Q: What does PET-OMAD-S (machine-learned potential) give for Al1 B2 N4 Sc1 (P3m1, #156) (m/n superlattice, m = 1, n = 1)?
A: The elastic modulus C11 is 188.7 GPa, the elastic modulus C12 is 259.3 GPa, the elastic modulus C13 is 134.0 GPa, the elastic modulus C33 is 506.4 GPa and the elastic modulus C44 is -507.1 GPa.

Q: What does PET-OMat-S (machine-learned potential) give for Cd1 Mn1 N2 P2 Sn2 (P3m1, #156) (m/n superlattice, m = 1, n = 1)?
A: The elastic modulus C11 is 56.63 GPa, the elastic modulus C12 is 22.37 GPa, the elastic modulus C13 is 16.63 GPa, the elastic modulus C33 is 37.37 GPa and the elastic modulus C44 is -47.50 GPa.

Q: What does MACE-MPA-0 (machine-learned potential) give for Co2SSe (P-6m2)?
A: The elastic modulus C11 is 148.6 GPa, the elastic modulus C12 is 85.38 GPa, the elastic modulus C13 is 63.60 GPa, the elastic modulus C33 is 168.9 GPa, the elastic modulus C44 is -15.13 GPa and the max. Γ phonon freq. (computed cell) is 215.6 cm^-1.

Task: estimate the MACE-MPA-0 (machine-learned potential) result for Ag1 Au1 Cd2 Mg2 (P-6m2, #187).
Answer: elastic modulus C11 88.26 GPa, elastic modulus C12 91.81 GPa, elastic modulus C13 28.81 GPa, elastic modulus C33 96.49 GPa, elastic modulus C44 8.76 GPa and max. Γ phonon freq. (computed cell) 263.8 cm^-1

Q: What does MACE-MPA-0 (machine-learned potential) give for C1 N1 Nb4 O2 (R-3m, #166) (m/n superlattice, m = 1, n = 1) (remark: doubtful: it relaxed to a cell whose proportions differ from the given one's by over 8%)?
A: The elastic modulus C11 is 183.0 GPa, the elastic modulus C12 is 154.6 GPa, the elastic modulus C13 is 182.2 GPa, the elastic modulus C33 is 310.6 GPa and the elastic modulus C44 is -66.75 GPa.

Q: What does PBEsol give for K1 Li1 Nb1 O6 Ta1 (R3, #146) (m/n superlattice, m = 1, n = 1) (remark: doubtful: the cell is unstable against strain in DFT)?
A: The elastic modulus C11 is 142.3 GPa, the elastic modulus C12 is 15.58 GPa, the elastic modulus C13 is 21.44 GPa, the elastic modulus C33 is 188.2 GPa and the elastic modulus C44 is -63.38 GPa.

Task: estimate the MACE-MPA-0 (machine-learned potential) result for La1 Lu1 O6 Y2 (P3m1, #156) (m/n superlattice, m = 1, n = 1).
Answer: elastic modulus C11 208.6 GPa, elastic modulus C12 142.0 GPa, elastic modulus C13 94.77 GPa, elastic modulus C33 161.0 GPa and elastic modulus C44 73.14 GPa

Q: What does PET-OMat-S (machine-learned potential) give for Pr1 Ta1 Te1 (P4/nmm, #129)?
A: The elastic modulus C11 is 107.7 GPa, the elastic modulus C12 is 121.3 GPa, the elastic modulus C13 is 55.15 GPa, the elastic modulus C33 is 145.5 GPa, the elastic modulus C44 is 36.94 GPa and the max. Γ phonon freq. (computed cell) is 168.7 cm^-1.